First-principles data

amorphous InGaZnO$_4$ (a-InGaZnO$_4$), In atom (bonded to 6 O; 2.94 Å from the defect) at interstitial H (charge -1; as H on metal; nearest metals Ga at 1.8 Å, In at 2.0 Å, Ga at 2.9 Å, In at 2.9 Å and In at 3.0 Å)
functional: HSE06 on r2SCAN geometries
remark: such values missed their lab check, which had only other elements; a learned potential made the glass; usually not the lowest form at this charge; the sign means little, as η is near 1
quadrupole coupling C_Q of ¹¹⁵In: -142 MHz